Calculated properties

[GGA-PBEsol] SrNbIr2Al in I-4m2, neutral Al_Nb defect, 25 atoms per supercell, pure elements as reference: E_f = -0.74 eV
[GGA-PBEsol] LaPtAs, (110) film, about 7 Å thick (on the ordered crystal's own axes): electronic DOS in a window of about ±0.2 eV centered on the Fermi energy = 0.414 states/eV per atom